[vdW-DF-cx] HfSn2Se6 [C2/m]: formation energy = -0.66 eV/atom
[PET-OMAD-S (machine-learned potential)] WTaAl6 [C2/m]: formation energy = -0.22 eV/atom
[LDA] YGaSi2O7 [C2]: formation energy = -3.15 eV/atom
[GAM] CaCu2Se2 [P-3m1]: formation energy = -0.55 eV/atom
[PBEsol] Ba2Cd3Ge [R-3m]: formation energy = -0.36 eV/atom
[r²SCAN+D3(BJ)] Cd2SnSiAs4 [I-4] (remark: doubtful: it includes the strain energy of another functional's geometry): formation energy = -0.18 eV/atom
[HSE06] LiTe2S [Cm]: formation energy = -0.29 eV/atom
[optB88-vdW] YTaAl [P4/nmm]: formation energy = -0.24 eV/atom
[PBEsol] ZnHgSeTe [P3m1]: formation energy = -0.31 eV/atom
[PBEsol] NaLiSe [F-43m]: formation energy = -1.09 eV/atom
[MACE-MPA-0 (machine-learned potential)] CGe2Si5 [Pmm2]: formation energy = 0.21 eV/atom
[r2SCAN] Sr5CdO6 [C2/m]: formation energy = -2.68 eV/atom
[MS-B86bl] Pb5Si2C [Cmm2]: formation energy = 0.52 eV/atom
[AM05] IrPtSi2 [Pmc21]: formation energy = -0.81 eV/atom
[PBEsol] AgHg2TlSe2S2 [Cm]: formation energy = -0.15 eV/atom
[BLYP] AgSbSn2 [P4/mmm]: formation energy = 0.26 eV/atom